compound & case & method & remark & result \\
\hline
a-In–Ga–Zn–O with cation ratio In:Ga:Zn = 1:1:4 & O atom (bonded to 2 Ga and 1 Zn; 3.00 Å from the defect) at interstitial H (charge -1; as a hydroxyl; nearest metals Zn at 2.3 Å, Zn at 2.5 Å, Zn at 2.5 Å, Zn at 2.6 Å and Zn at 2.9 Å) & r2SCAN meta-GGA & such values missed their lab check; a learned potential made the glass; metals trap two of the electrons, and in HSE06 such forms are almost never as stable as charge +1; includes a lasting rearrangement of the glass & ¹⁷O QCC (C_Q) 4.88 MHz; EFG asymmetry parameter η 0.62 \\
a-In–Ga–Zn–O with cation ratio In:Ga:Zn = 3:1:1 & O atom (bonded to 2 In, 1 Ga and 1 Zn; 2.64 Å from the defect) at an O vacancy with one H 3.6 Å away (charge -1; as H on metal; the missing O was bonded to 2 In and 1 Zn; the metals nearest to the vacant site are In at 1.6 Å, In at 2.1 Å, In at 2.2 Å, Zn at 2.6 Å and Zn at 3.1 Å) & LAK on r²SCAN geometries & such values missed their lab check; a learned potential made the glass; it may ionize in a larger cell; metals trap two of the electrons, and in HSE06 such forms are almost never as stable as charge +1 & ¹⁷O QCC (C_Q) -0.60 MHz \\